First-principles data

## Fe₃B (Cmcm)
r²SCAN results
formation energy: -0.17 eV per atom

## C₁₃H₁₆N₂O₄ (P2₁)
r2SCAN+rVV10 results
formation energy: -0.26 eV per atom

## Rb₂Cu₃FeF₁₂ (P1)
r2SCAN+U results
formation energy: -2.29 eV per atom

## LiCuThS₃ (Cmcm)
r²SCAN results
formation energy: -1.54 eV per atom